We ran r²SCAN on HgZnSTe [R3m] (at 2 GPa) (remark: without LO-TO splitting) and found that its top zone-centre optical mode is 308 1/cm.
We ran CHGNet 0.3.0 (machine-learned potential) on TiSi2O6 [C222, no. 21] (biaxial ε_∥ = -1%, (001) plane) and found that its ΔE vs. the undeformed cell is 0.908 meV per atom and its mean in-plane stress (negative in compression) is -0.899 GPa.
We ran GGA-PBE on 3C-SiC [F-43m] and found that its static ε_r is 10. In the lab, SiC (F-43m) shows a static permittivity of 9.7 (3C, 300 K).
We ran r²SCAN on AuCd-type MoIr (uniaxial [010] strain of +2%, laterally clamped) and found that its ⟨d_NN⟩ is 2.729 Å, its distance from molybdenum to the closest atom in its first coordination shell is 2.729 Å and its d_max from Mo to its first coordination shell is 2.817 Å.
We ran r²SCAN on Na2Sb4O11 [R-3c] (-1% biaxial strain in the (10-10) plane) and found that its atomic volume is 12 A^3/atom.
When LaLuGa2O6 [I-42m] is calculated with HSE, the calculated band gap E_g is 5.4 eV.
When a sheet of MoTe2 (-0.8% uniaxial strain in its plane, at right angles to a shortest lattice vector) is calculated with Stillinger-Weber (force field), the ΔE vs. the undeformed cell is 0.598 meV per atom and the σ_2D (uniaxial, tensile positive) is -0.649 N/m.
When Cu2CoSn [Fm-3m] is calculated with AM05 (remark: not the ground state; doubtful: it includes the strain energy of another functional's geometry), the heat of formation is 0.2 eV/atom.